Calculated properties

Task: estimate the DFT-PBE result for bcc Mo.
Answer: density of states within about 0.4 eV of the Fermi level 0.679 states/eV per atom

Task: estimate the DFT-r2SCAN result for hexagonal NaLi5 [P-62m, hexagonal].
Answer: density of states within about 0.4 eV of the Fermi level 0.446 states/eV per atom and energy of mixing from Na and Li in the P63/mmc structure 29.44 meV/atom

Q: What does DFT-PBEsol give for a neutral Ag vacancy (V_{Ag}) (site 1 of 3) in hexagonal Au3Ag5 [P-6m2, hexagonal] (24-atom supercell)?
A: The density of states within about 0.4 eV of the Fermi level is 0.288 states/eV per atom.

Task: estimate the DFT-PBEsol result for a neutral In vacancy (next to 4 Sb) in In3AsSb2 [P3m1] (24-atom cell) (remark: doubtful).
Answer: density of states within about 0.4 eV of the Fermi level 0.353 states/eV per atom